## amorphous HfF4, reaction Hf(acac)3* + F* + Sn(acac)2(g) → Hf(acac)4* + SnF(acac)(g) at a top Hf atom (originally bonded to 6 F), 1.39 nm² cell
ωB97M-V//r²SCAN+rVV10 results
remark: not checked against measurements; a state may be metastable; crowded by its periodic images; includes a rearrangement of the surface; one site of one small amorphous model
reaction energy of the ligand's uptake: 0.64 eV